DFT results

We ran r²SCAN on SnPbGe10S2Se10 [#8] and found that its electron band mass is 0.17 m_e.

We ran LDA on BaPdO3 [P63mc] and found that its electron band mass is 1.35 m_e.